Computed values

| Formula | Space group | System | Method | Remark | Result |
|---|---|---|---|---|---|
| ordered Cd₀.₂₅Hg₀.₂₅Zn₀.₅S | No. 156 | - | LDA | - | hole conductivity effective mass (directional harmonic mean) 0.308 m_e |
| ordered Al₀.₂₅Ga₀.₇₅P | No. 215 | under biaxial strain of -3% in the (001) plane | PBEsol | without LO-TO splitting | top zone-centre optical mode 455 cm-1 |
| rhombohedral KNbO3 | R3m | +1.6% biaxial strain in the (0001) plane, other dimensions held | LDA | - | energy relative to the unstrained structure 7.925 meV atom⁻¹; mean biaxial stress (tension positive) 5.921 GPa |
| ordered WGe₀.₅Si₀.₅O₄ | No. 47 | - | PET-OMAD-S (machine-learned potential) | - | bulk modulus B0 252 GPa |
| ordered GeS₀.₁₂₅Se₀.₈₇₅ | No. 6 | under biaxial strain of -1.5% in the (001) plane | rev-vdW-DF2 | - | hole conductivity effective mass (directional harmonic mean) 0.395 m_e; energy relative to the unstrained structure 3.592 meV atom⁻¹; mean biaxial stress (tension positive) -1.631 GPa |
| Ge₃Ni₅ | No. 15 | - | PBEsol | - | mean atomic volume 12.0 Å³/atom |
| AlC₄SiTi₆ | No. 187 | under biaxial strain of +1% in the (0001) plane | PBE | - | mean atomic volume 12.6 Å³/atom |
| NiRu | No. 166 | under biaxial strain of +3.6% in the (0001) plane | PBE | - | density of states within about 0.2 eV of the Fermi energy 1.600 states/eV per atom; average Fermi velocity 2.861 10⁵ m/s; energy relative to the unstrained structure 50.35 meV atom⁻¹; mean biaxial stress (tension positive) 16.12 GPa |
| ordered Na₀.₅Li₀.₅TaO₃ | No. 155 | - | PBEsol | - | mean atomic volume 11.3 Å³/atom |
| C₃Pb₂Si₃Sn₂ | No. 160 | - | LDA | - | density of states within about 0.2 eV of the Fermi energy 0.345 states/eV per atom |
| AlGaInN₃ | No. 9 | - | PET-OMAD-S (machine-learned potential) | without LO-TO splitting | top zone-centre optical mode 686 cm-1 |
| ReO3-type AlF₃ | - | +2% biaxial strain in (001), no Poisson relaxation | PBEsol | - | average electron effective mass 0.54 m_e |
| PSc | No. 194 | using the TiP cell parameters | PBEsol | - | mean distance to the closest neighbouring atom 2.452 Å; average distance from the Sc site to its 6 nearest neighbors 2.467 Å |
| Co₄NbW | No. 216 | - | AM05 | doubtful | magnetic moment 0.00 μB/atom |
| Al₂C₆Cr₃Ta₅ | No. 156 | under biaxial strain of -1.5% in the (0001) plane | PBE | - | mean biaxial stress (tension positive) -5.080 GPa |
| ordered Zr₀.₅Ti₀.₅C | No. 187 | - | r2SCAN | - | density of states within about 0.2 eV of the Fermi energy 0.127 states/eV per atom |